Relaxed structures from a DFT study of interstitial Si at the C core of the Frank partial of vacancy type in SiC (P63mc)

They can include metastable forms and reference structures, such as a clean host or a free molecule. Learned potentials proposed many of the starting structures, and made any amorphous part.

The defect in the dipole's cell (C360Si361, charge -2), relaxed in r2SCAN:
721
Lattice="15.9459 -19.0004 0.0069 16.0182 19.0004 0.1043 0 0 12.3107" pbc="T T T"
Si 21.266 -10.871 0.049
Si 19.475 -8.426 0.046
C 14.2 -6.492 0.038
C 10.729 -3.759 0.027
C 21.254 -8.987 0.053
Si 24.8 -8.026 0.067
C 19.483 -6.542 0.059
Si 15.986 -5.928 0.053
Si 21.239 -5.854 0.065
C 16.034 -4.059 0.077
C 21.254 -3.996 0.075
Si 17.799 -3.433 0.08
Si 12.56 -3.344 0.072
C 17.872 -1.563 0.1
C 12.709 -1.514 0.139
Si 16.136 -0.934 0.114
Si 21.352 -0.897 0.092
C 16.107 0.931 0.13
C 21.237 0.92 0.121
Si 19.525 1.543 0.115
C 9.001 2.975 0.064
C 14.287 3.411 0.125
C 19.487 3.418 0.103
Si 10.742 3.792 0.118
Si 21.257 3.963 0.096
Si 16.031 4.055 0.112
C 10.696 5.638 0.096
Si 7.119 5.766 0.063
C 16.009 5.93 0.097
Si 12.464 6.391 0.097
Si 17.774 6.564 0.09
C 7.129 7.67 0.063
C 12.472 8.266 0.085
Si 10.663 8.696 0.079
Si 15.994 9.078 0.081
C 10.665 10.574 0.068
Si 10.997 -0.879 0.183
C 10.975 0.917 0.235
Si 14.376 1.549 0.156
C 7.642 0.237 0.513
C 7.999 -3.322 1.427
Si 4.459 -2.308 1.45
C 4.426 -0.325 1.42
C 16.783 -16.751 1.506
C 18.62 -14.192 1.544
C 13.24 -14.037 1.526
Si 15.033 -13.489 1.535
C 9.734 -11.107 1.528
Si 13.289 -10.828 1.545
C 7.945 -8.402 1.507
Si 11.518 -8.162 1.54
C 6.16 -5.693 1.488
Si 7.965 -5.245 1.47
C 2.629 -2.901 1.466
Si 0.779 0.325 1.468
Si 2.657 2.886 1.509
Si 20.404 -13.498 1.57
C 15.048 -11.57 1.553
C 20.403 -11.573 1.581
Si 18.608 -10.988 1.57
C 18.6 -9.09 1.581
C 13.271 -8.936 1.555
C 23.926 -8.735 1.604
Si 16.832 -8.453 1.574
Si 22.12 -8.293 1.596
C 16.847 -6.566 1.59
C 22.12 -6.43 1.602
C 11.525 -6.283 1.551
Si 18.614 -5.93 1.598
Si 13.343 -5.838 1.578
Si 23.868 -5.696 1.605
C 18.649 -4.062 1.615
C 13.401 -3.988 1.612
C 23.844 -3.883 1.608
Si 15.186 -3.417 1.619
Si 20.401 -3.395 1.616
Si 9.861 -3.116 1.583
Si 25.489 -2.949 1.607
C 29.112 -2.932 1.602
C 20.488 -1.543 1.63
Si 24.219 -1.065 1.603
Si 18.734 -0.931 1.638
C 30.898 -0.306 1.591
Si 6.169 0.441 1.578
C 25.293 0.466 1.579
Si 27.188 0.526 1.596
C 6.273 2.411 1.619
C 27.376 2.521 1.612
Si 29.186 3.023 1.615
Si 8.04 3.332 1.634
C 22.097 3.347 1.635
C 16.889 3.439 1.65
Si 23.884 3.778 1.614
Si 18.644 4.047 1.641
C 8.027 5.242 1.615
C 23.936 5.637 1.617
C 13.37 5.848 1.639
C 18.64 5.927 1.63
Si 25.756 5.99 1.625
Si 9.779 6.119 1.633
Si 15.128 6.538 1.634
Si 20.421 6.49 1.625
C 9.798 7.999 1.621
Si 7.983 8.392 1.605
C 15.124 8.425 1.622
C 20.418 8.379 1.616
Si 23.995 8.705 1.619
Si 13.333 8.952 1.622
Si 18.658 9.065 1.615
C 13.32 10.849 1.61
C 18.64 10.965 1.603
Si 11.511 11.313 1.606
Si 22.202 11.396 1.606
Si 16.859 11.63 1.607
C 11.496 13.225 1.601
C 16.841 13.553 1.596
Si 13.216 14.097 1.6
Si 18.637 14.167 1.591
Si 14.97 16.757 1.588
C 15.276 -1.552 1.654
C 10.064 -1.331 1.731
Si 13.549 -0.917 1.679
C 13.532 0.929 1.696
C 18.671 0.929 1.653
Si 11.786 1.516 1.743
Si 22.193 1.479 1.666
Si 16.948 1.561 1.662
C 11.664 3.335 1.671
Si 13.405 3.994 1.66
Si 8.505 -0.366 2.017
C 6.916 -0.708 2.904
C 14.045 -16.692 3.047
Si 8.846 -7.868 3.046
C 8.832 -5.968 3.025
Si 5.277 -5.001 3.021
C 5.268 -3.094 2.997
Si 7.063 -2.599 2.961
C 1.69 -0.326 3.007
Si 3.505 0.315 2.993
Si 15.868 -16.098 3.051
C 15.917 -14.171 3.072
Si 17.711 -13.55 3.086
Si 12.383 -13.303 3.067
C 17.721 -11.63 3.105
C 12.389 -11.386 3.081
Si 15.945 -10.968 3.096
Si 21.263 -10.87 3.13
Si 10.638 -10.582 3.07
C 15.939 -9.073 3.108
C 21.254 -8.986 3.131
C 10.603 -8.689 3.074
Si 14.181 -8.37 3.099
Si 19.475 -8.425 3.124
Si 24.8 -8.026 3.145
C 14.201 -6.492 3.115
C 19.484 -6.541 3.136
C 24.802 -6.16 3.144
Si 15.986 -5.928 3.129
Si 21.239 -5.854 3.142
Si 10.667 -5.606 3.097
Si 26.52 -5.247 3.147
C 10.719 -3.755 3.142
Si 22.994 -3.301 3.147
C 26.492 -3.324 3.146
Si 28.158 -2.321 3.141
C 23.153 -1.417 3.146
C 28.08 -0.271 3.135
Si 29.956 0.352 3.136
Si 24.453 1.259 3.109
C 3.561 2.255 3.056
Si 5.357 2.997 3.118
C 24.711 3.098 3.148
C 5.363 4.93 3.124
Si 7.112 5.771 3.15
C 7.128 7.673 3.144
C 10.665 10.574 3.146
C 21.3 10.832 3.146
C 15.975 10.98 3.148
Si 14.175 11.558 3.148
Si 19.527 11.562 3.145
C 14.147 13.496 3.14
C 19.501 13.471 3.133
Si 15.925 14.185 3.136
C 15.9 16.113 3.127
Si 17.717 16.746 3.115
C 16.035 -4.06 3.152
C 21.255 -3.996 3.152
Si 17.8 -3.433 3.156
Si 12.553 -3.346 3.157
C 17.872 -1.563 3.175
C 12.691 -1.516 3.227
Si 16.136 -0.933 3.188
Si 21.354 -0.897 3.169
C 16.105 0.932 3.201
C 21.239 0.92 3.198
Si 19.527 1.543 3.19
Si 14.373 1.55 3.223
C 8.999 2.954 3.205
Si 26.542 3.314 3.153
C 14.286 3.412 3.199
C 19.487 3.418 3.179
Si 10.741 3.783 3.209
Si 21.257 3.963 3.173
Si 16.031 4.055 3.187
C 26.609 5.246 3.164
C 10.694 5.632 3.179
C 21.278 5.836 3.165
C 16.009 5.931 3.174
Si 23.078 6.31 3.158
Si 12.463 6.389 3.177
Si 17.774 6.564 3.168
C 23.077 8.191 3.157
C 12.471 8.265 3.163
C 17.769 8.459 3.158
Si 10.662 8.696 3.159
Si 21.322 8.938 3.155
Si 15.994 9.076 3.159
Si 10.982 -0.871 3.268
C 11.03 0.921 3.315
Si 9.22 1.14 3.482
Si 6.242 0.163 4.421
Si 7.964 -5.25 4.549
C 7.978 -3.344 4.498
Si 4.418 -2.338 4.53
C 4.412 -0.374 4.505
C 16.773 -16.751 4.59
C 18.612 -14.188 4.627
C 13.239 -14.038 4.604
Si 15.032 -13.489 4.614
C 15.047 -11.57 4.631
C 9.733 -11.108 4.606
Si 13.289 -10.828 4.623
C 13.272 -8.937 4.632
C 7.945 -8.403 4.585
Si 11.519 -8.165 4.619
C 11.529 -6.287 4.631
C 6.157 -5.697 4.564
C 2.603 -2.919 4.554
Si 0.765 0.323 4.557
C 6.324 2.304 4.599
Si 2.643 2.888 4.594
Si 20.393 -13.482 4.659
C 20.398 -11.562 4.669
Si 18.605 -10.983 4.651
C 18.599 -9.087 4.659
C 23.926 -8.735 4.683
Si 16.832 -8.452 4.651
Si 22.12 -8.292 4.674
C 16.848 -6.566 4.666
C 22.12 -6.43 4.68
Si 18.614 -5.93 4.675
Si 13.346 -5.84 4.655
Si 23.868 -5.696 4.683
C 18.65 -4.062 4.69
C 13.406 -3.991 4.687
C 23.844 -3.883 4.686
Si 15.191 -3.419 4.695
Si 20.402 -3.395 4.693
Si 9.807 -3.027 4.66
Si 25.489 -2.949 4.685
C 29.11 -2.933 4.681
C 15.282 -1.555 4.727
C 20.49 -1.543 4.706
Si 24.219 -1.065 4.681
Si 18.738 -0.931 4.712
C 30.89 -0.307 4.674
C 25.292 0.466 4.657
Si 27.187 0.525 4.674
C 18.672 0.929 4.728
Si 22.192 1.479 4.744
Si 16.95 1.561 4.735
C 27.375 2.521 4.69
Si 29.185 3.022 4.694
Si 8.022 3.339 4.719
C 11.679 3.327 4.749
C 22.096 3.347 4.713
C 16.89 3.44 4.726
Si 23.884 3.777 4.691
Si 13.412 3.994 4.738
Si 18.645 4.047 4.718
C 8.019 5.246 4.702
C 23.936 5.636 4.695
C 13.372 5.847 4.717
C 18.64 5.927 4.709
Si 25.756 5.989 4.703
Si 9.776 6.114 4.713
Si 15.129 6.538 4.712
Si 20.421 6.49 4.704
C 9.798 7.995 4.701
Si 7.983 8.391 4.685
C 15.124 8.425 4.701
C 20.418 8.378 4.696
Si 23.994 8.704 4.697
Si 13.332 8.949 4.701
Si 18.657 9.064 4.697
C 13.32 10.847 4.689
C 18.638 10.962 4.69
Si 11.511 11.312 4.685
Si 22.2 11.394 4.686
Si 16.856 11.626 4.687
C 11.496 13.224 4.679
C 16.833 13.546 4.679
Si 13.215 14.095 4.679
Si 18.625 14.155 4.671
Si 14.966 16.755 4.669
C 9.938 -1.185 4.832
Si 13.558 -0.918 4.753
C 13.563 0.926 4.776
Si 11.83 1.51 4.827
C 8.758 -0.07 5.101
C 7.276 -0.554 5.74
Si 7.178 -2.519 5.997
C 14.043 -16.692 6.127
Si 15.865 -16.098 6.132
Si 12.383 -13.303 6.146
Si 10.637 -10.584 6.148
Si 8.85 -7.869 6.123
C 8.838 -5.968 6.098
Si 5.312 -4.962 6.098
C 5.341 -3.014 6.068
C 1.696 -0.328 6.086
Si 3.524 0.302 6.058
C 3.574 2.241 6.119
Si 5.392 2.922 6.141
C 15.914 -14.171 6.152
Si 17.707 -13.55 6.165
C 17.718 -11.631 6.184
C 12.389 -11.387 6.158
Si 15.944 -10.968 6.174
Si 21.263 -10.866 6.21
C 15.94 -9.073 6.185
C 21.254 -8.984 6.21
C 10.603 -8.692 6.151
Si 14.183 -8.371 6.176
Si 19.475 -8.424 6.202
Si 24.801 -8.025 6.223
C 14.205 -6.495 6.19
C 19.483 -6.541 6.214
C 24.802 -6.16 6.222
Si 15.989 -5.929 6.206
Si 21.239 -5.854 6.22
Si 10.668 -5.587 6.16
Si 26.52 -5.246 6.225
C 16.04 -4.062 6.227
C 21.255 -3.995 6.23
C 10.714 -3.72 6.191
Si 17.804 -3.433 6.232
Si 12.557 -3.343 6.224
Si 22.994 -3.301 6.225
C 26.492 -3.324 6.224
Si 28.158 -2.321 6.22
C 17.88 -1.564 6.25
C 23.152 -1.417 6.224
Si 21.353 -0.897 6.247
C 28.078 -0.272 6.215
Si 29.954 0.352 6.217
Si 24.452 1.259 6.187
C 24.711 3.097 6.226
Si 26.542 3.314 6.231
C 5.375 4.889 6.18
C 26.609 5.245 6.242
Si 7.11 5.767 6.227
C 21.277 5.836 6.243
Si 23.078 6.309 6.235
Si 17.775 6.564 6.247
C 7.125 7.671 6.223
C 23.077 8.19 6.235
C 12.469 8.259 6.241
C 17.768 8.458 6.238
Si 10.662 8.694 6.237
Si 21.323 8.938 6.234
Si 15.994 9.076 6.238
C 10.665 10.572 6.224
C 21.303 10.833 6.227
C 15.974 10.979 6.229
Si 14.175 11.557 6.227
Si 19.539 11.574 6.223
C 14.146 13.495 6.22
C 19.526 13.497 6.21
Si 15.924 14.186 6.217
C 15.897 16.113 6.209
Si 17.713 16.745 6.198
C 12.699 -1.516 6.291
Si 10.989 -0.873 6.334
Si 16.148 -0.934 6.26
C 16.12 0.931 6.278
C 21.237 0.919 6.276
Si 19.525 1.543 6.268
Si 14.395 1.552 6.3
C 8.987 2.869 6.262
C 14.294 3.413 6.277
C 19.486 3.418 6.257
Si 10.735 3.752 6.28
Si 21.256 3.963 6.252
Si 16.035 4.056 6.265
C 10.688 5.611 6.254
C 16.011 5.931 6.252
Si 12.46 6.381 6.254
C 11.048 0.919 6.387
Si 9.226 1.019 6.501
Si 6.358 0.233 7.384
C 4.491 -0.355 7.542
C 6.171 -5.685 7.64
Si 7.98 -5.243 7.619
C 8.013 -3.336 7.556
C 2.63 -2.904 7.627
Si 4.458 -2.308 7.6
Si 0.779 0.323 7.634
C 16.782 -16.752 7.665
C 18.617 -14.195 7.701
C 13.238 -14.037 7.683
Si 15.031 -13.488 7.692
Si 20.402 -13.508 7.724
C 15.046 -11.569 7.709
C 20.401 -11.578 7.74
C 9.733 -11.109 7.684
Si 18.608 -10.989 7.727
Si 13.289 -10.828 7.701
C 18.601 -9.091 7.736
C 13.272 -8.936 7.709
Si 16.833 -8.454 7.729
C 7.946 -8.403 7.661
Si 11.52 -8.162 7.691
C 16.849 -6.567 7.744
C 11.532 -6.282 7.695
Si 13.35 -5.841 7.727
Si 9.835 -3.025 7.732
C 25.291 0.466 7.735
C 6.348 2.295 7.661
Si 2.658 2.881 7.663
Si 18.64 14.169 7.748
Si 14.968 16.757 7.749
C 23.928 -8.735 7.759
Si 22.121 -8.292 7.752
C 22.12 -6.429 7.759
Si 18.614 -5.93 7.754
Si 23.868 -5.696 7.761
C 18.65 -4.062 7.769
C 13.413 -3.993 7.753
C 23.844 -3.883 7.764
Si 15.196 -3.42 7.767
Si 20.402 -3.395 7.771
Si 25.488 -2.948 7.764
C 29.111 -2.932 7.76
C 15.299 -1.557 7.795
C 20.489 -1.543 7.785
Si 24.218 -1.065 7.759
Si 13.581 -0.918 7.815
Si 18.737 -0.932 7.792
C 30.896 -0.306 7.753
Si 27.186 0.526 7.753
C 13.582 0.925 7.845
C 18.672 0.928 7.809
Si 22.191 1.478 7.822
Si 16.95 1.56 7.817
C 27.374 2.521 7.768
Si 29.184 3.023 7.773
Si 8.037 3.315 7.776
C 11.684 3.326 7.823
C 22.096 3.347 7.791
C 16.891 3.439 7.805
Si 23.883 3.777 7.769
Si 13.415 3.994 7.814
Si 18.645 4.047 7.797
C 8.028 5.228 7.769
C 23.936 5.636 7.773
C 13.373 5.846 7.794
C 18.641 5.927 7.787
Si 25.755 5.989 7.781
Si 9.777 6.107 7.787
Si 15.129 6.538 7.79
Si 20.422 6.491 7.782
C 9.798 7.99 7.776
Si 7.983 8.392 7.759
C 15.124 8.424 7.779
C 20.418 8.38 7.774
Si 23.994 8.704 7.773
Si 13.331 8.947 7.778
Si 18.659 9.068 7.774
C 13.32 10.846 7.767
C 18.643 10.97 7.766
Si 11.512 11.313 7.762
Si 22.206 11.401 7.762
Si 16.86 11.631 7.764
C 11.496 13.224 7.758
C 16.843 13.554 7.755
Si 13.216 14.097 7.757
C 9.974 -1.19 7.901
Si 11.853 1.511 7.89
C 8.779 -0.079 8.086
C 7.308 -0.571 8.716
Si 7.205 -2.524 9.043
C 5.363 -3.004 9.141
Si 3.579 0.308 9.12
C 14.046 -16.691 9.204
Si 15.87 -16.097 9.207
C 15.917 -14.17 9.228
Si 17.712 -13.552 9.24
Si 12.383 -13.303 9.223
C 12.39 -11.387 9.236
Si 10.639 -10.584 9.224
C 10.607 -8.692 9.225
Si 8.854 -7.872 9.196
C 8.849 -5.978 9.166
Si 10.678 -5.596 9.229
Si 5.323 -4.954 9.174
C 1.73 -0.323 9.156
C 3.592 2.241 9.193
Si 5.407 2.913 9.214
C 17.72 -11.632 9.26
Si 15.945 -10.968 9.252
Si 21.264 -10.87 9.282
C 15.94 -9.073 9.263
C 21.253 -8.986 9.286
Si 14.183 -8.37 9.254
Si 19.475 -8.425 9.28
Si 24.801 -8.026 9.3
C 14.202 -6.492 9.268
C 19.483 -6.541 9.292
C 24.802 -6.16 9.3
Si 15.988 -5.929 9.284
Si 21.239 -5.854 9.298
Si 26.52 -5.246 9.302
C 16.036 -4.06 9.307
C 21.254 -3.995 9.308
C 10.741 -3.738 9.252
Si 12.576 -3.35 9.294
Si 17.802 -3.433 9.311
Si 22.993 -3.301 9.303
C 26.492 -3.324 9.302
Si 28.158 -2.32 9.298
C 17.876 -1.564 9.331
C 12.75 -1.527 9.349
C 23.151 -1.417 9.303
Si 16.142 -0.935 9.342
Si 21.352 -0.897 9.326
C 28.079 -0.27 9.292
Si 29.957 0.353 9.293
Si 24.452 1.259 9.265
Si 19.525 1.542 9.348
C 8.994 2.857 9.331
C 24.71 3.098 9.304
Si 26.541 3.314 9.309
C 19.487 3.418 9.336
Si 21.256 3.963 9.33
Si 16.033 4.055 9.344
C 5.384 4.88 9.252
C 26.609 5.246 9.32
C 10.69 5.609 9.33
Si 7.112 5.772 9.289
C 21.278 5.836 9.321
C 16.01 5.93 9.33
Si 23.078 6.31 9.313
Si 12.461 6.381 9.33
Si 17.775 6.565 9.324
C 7.126 7.673 9.292
C 23.078 8.192 9.312
C 12.469 8.259 9.319
C 17.769 8.46 9.315
Si 10.662 8.695 9.312
Si 21.324 8.942 9.311
Si 15.995 9.078 9.315
C 10.665 10.573 9.301
C 21.307 10.838 9.303
C 15.976 10.982 9.305
Si 14.177 11.559 9.303
Si 19.543 11.58 9.301
C 14.15 13.498 9.296
C 19.536 13.505 9.288
Si 15.931 14.19 9.293
C 15.909 16.118 9.285
Si 17.733 16.752 9.272
Si 11.062 -0.884 9.382
C 11.086 0.912 9.438
C 16.113 0.929 9.362
C 21.237 0.919 9.355
Si 14.385 1.549 9.384
C 14.291 3.411 9.356
Si 10.74 3.749 9.354
Si 9.276 1 9.474
Si 6.402 0.22 10.436
C 8.05 -3.371 10.602
C 4.528 -0.355 10.629
C 16.787 -16.75 10.739
C 7.949 -8.399 10.738
C 6.177 -5.681 10.718
Si 7.993 -5.258 10.684
C 2.642 -2.899 10.704
Si 4.476 -2.304 10.676
Si 0.788 0.325 10.702
Si 2.664 2.884 10.736
C 18.621 -14.194 10.776
C 13.239 -14.037 10.76
Si 15.032 -13.489 10.769
Si 20.408 -13.508 10.798
C 15.047 -11.57 10.786
C 20.404 -11.579 10.815
C 9.734 -11.106 10.761
Si 18.61 -10.99 10.803
Si 13.289 -10.828 10.778
C 18.601 -9.092 10.814
C 13.273 -8.936 10.787
C 23.926 -8.736 10.837
Si 16.832 -8.454 10.807
Si 22.12 -8.293 10.829
Si 11.52 -8.165 10.769
C 16.847 -6.566 10.823
C 22.12 -6.43 10.836
C 11.53 -6.287 10.774
Si 18.613 -5.93 10.832
Si 13.347 -5.84 10.809
Si 23.867 -5.696 10.838
C 18.648 -4.062 10.848
C 13.408 -3.99 10.84
C 23.844 -3.883 10.841
Si 15.192 -3.419 10.85
Si 20.401 -3.395 10.849
Si 9.874 -3.051 10.787
Si 25.488 -2.948 10.841
C 29.114 -2.931 10.835
Si 24.218 -1.065 10.836
C 30.902 -0.304 10.825
C 25.291 0.467 10.812
Si 27.186 0.526 10.829
C 6.365 2.295 10.752
C 27.375 2.521 10.845
Si 29.186 3.023 10.849
Si 8.034 3.36 10.829
Si 23.884 3.778 10.847
C 8.023 5.256 10.83
Si 7.983 8.39 10.835
C 13.32 10.848 10.843
C 18.645 10.973 10.842
Si 11.512 11.313 10.839
Si 22.207 11.403 10.839
Si 16.862 11.633 10.841
C 11.497 13.225 10.834
C 16.848 13.557 10.832
Si 13.217 14.098 10.833
Si 18.646 14.174 10.825
Si 14.972 16.759 10.823
C 15.289 -1.556 10.883
C 20.487 -1.543 10.864
C 10.101 -1.23 10.924
Si 13.565 -0.923 10.907
Si 18.734 -0.932 10.872
C 8.951 -0.183 10.95
C 13.558 0.922 10.937
C 18.67 0.928 10.888
Si 22.192 1.479 10.9
Si 16.947 1.56 10.898
C 11.678 3.323 10.906
C 22.096 3.347 10.868
C 16.889 3.439 10.884
Si 13.412 3.992 10.892
Si 18.644 4.047 10.875
C 23.936 5.637 10.851
C 13.371 5.845 10.872
C 18.64 5.927 10.864
Si 25.756 5.99 10.859
Si 9.779 6.118 10.859
Si 15.128 6.537 10.867
Si 20.421 6.491 10.859
C 9.799 7.997 10.85
C 15.123 8.425 10.855
C 20.418 8.38 10.85
Si 23.995 8.706 10.852
Si 13.332 8.95 10.854
Si 18.659 9.07 10.851
Si 11.822 1.503 10.982
C 7.59 -0.654 11.599
Si 7.256 -2.559 12.08
C 5.383 -2.983 12.217
C 1.721 -0.322 12.225
Si 3.561 0.321 12.192
C 14.047 -16.691 12.279
Si 15.871 -16.098 12.282
C 15.919 -14.171 12.304
Si 17.714 -13.551 12.317
Si 12.384 -13.302 12.301
C 17.721 -11.632 12.337
C 12.39 -11.386 12.314
Si 15.945 -10.968 12.329
Si 10.638 -10.582 12.303
C 15.94 -9.073 12.341
C 10.605 -8.688 12.305
Si 14.181 -8.37 12.332
Si 8.849 -7.868 12.279
C 8.837 -5.968 12.256
Si 10.673 -5.608 12.311
Si 5.327 -4.948 12.253
Si 9.159 1.158 12.292
Si 24.453 1.259 12.343
C 3.588 2.249 12.27
Si 5.402 2.925 12.309
C 5.387 4.887 12.332
Si 17.73 16.752 12.344
C 24.802 -6.16 12.377
Si 26.52 -5.246 12.379
Si 22.993 -3.301 12.38
C 26.492 -3.324 12.379
Si 28.159 -2.32 12.374
C 23.151 -1.417 12.38
C 28.081 -0.27 12.368
Si 29.959 0.353 12.367
C 24.711 3.098 12.381
Si 26.542 3.314 12.386
C 26.609 5.246 12.397
C 21.278 5.837 12.398
Si 23.078 6.31 12.39
C 23.078 8.192 12.389
C 17.768 8.458 12.389
Si 21.324 8.94 12.387
C 21.306 10.835 12.378
C 15.975 10.982 12.381
Si 14.176 11.559 12.38
Si 19.544 11.58 12.378
C 14.149 13.498 12.372
C 19.538 13.509 12.366
Si 15.929 14.19 12.368
C 15.908 16.118 12.359
